Simulation summary

DFT (PBEsol) run on Mn4Fe2GaGe (Pmmm) finished: near-EF spin polarization = 17.96 %, GH = 85.89 GPa, Young's modulus E in the Hill approximation = 225.2 GPa, largest single-site spin moment (m_max) = 1.968 μ_B, νH = 0.311, isotropic aggregate VP = 6.082 km s⁻¹
DFT (PBEsol) run on Fe4Ni3 (I4/mmm) (remark: doubtful: two programs disagree under PBEsol) finished: near-EF spin polarization = -20.97 %
HSE12s run on RhPd3 (Pmmm) finished: near-EF spin polarization = -64.04 %
hybrid DFT (HSE06) run on Ni2Cu3 (Immm), -1% biaxial strain in the (100) plane (remark: doubtful) finished: near-EF spin polarization = -21.53 %, energy relative to the unstrained structure = 1.417 meV atom⁻¹, half-trace of the in-plane stress tensor (compression negative) = -2.213 GPa
DFT (PBEsol) run on HfTiV2Pd12 (I4/mmm) (remark: doubtful: the average over energy may be far from the value at the Fermi level itself, and can even change the other way) finished: near-EF spin polarization = 70.75 %
optB88-vdW run on Ta3MnFe2 (P4/mmm) finished: near-EF spin polarization = 57.86 %
DFT-LDA run on HfVTi3S10 (P3m1) finished: near-EF spin polarization = 27.46 %, largest single-site spin moment (m_max) = 1.022 μ_B
DFT (r2SCAN) run on MnSiN2 (P63/mmc), on the lattice of MnCN2 (remark: doubtful) finished: near-EF spin polarization = 28.50 %
AM05 run on Fe4PtPd (F-43m), spins parallel (remark: doubtful) finished: near-EF spin polarization = 0.19 %
LAK run on CoIn4Cu5 (P3m1) (remark: doubtful) finished: near-EF spin polarization = -7.50 %
LAK run on Co7Sn (Fm-3m) finished: near-EF spin polarization = -56.05 %, largest single-site spin moment (m_max) = 1.914 μ_B
WC run on MnCr6Al6 (Immm), on the lattice of MnCr6Ga6 (remark: doubtful) finished: near-EF spin polarization = 9.41 %